| Compound | Space group | lab value | Functional | Result |
|---|---|---|---|---|
| MnTc3 | Pm-3m | - | r2SCAN | calculated VBM–CBM gap 0.00 eV |
| CdLiP | Pnma | CdLiP (half-Heusler, F-43m): band gap = 1.3 eV | HSE06 | calculated VBM–CBM gap 1.08 eV |
| InAlS3 | Cc | - | HSE06+D3 | formation energy from the elements -0.92 eV atom⁻¹ |
| Cu3I7Sn4Te2 | P3m1 | - | derived from a calculation of effective masses (r2SCAN on HSE06+D3's structure, without spin-orbit coupling) | r2SCAN hole effective mass averaged in the layer plane 0.54 m₀ |